Calculated properties

Q: What does GGA-PBE give for monoclinic Bi3SbPO4Cl (Cm)?
A: The average distance between Bi and its 3 nearest neighbours is 2.387 Å and the average distance between Sb and its 3 nearest neighbours is 2.117 Å.